MoWO5 [Amm2] / LDA / N(E) within ~0.2 eV of EF 0.315 states/eV per atom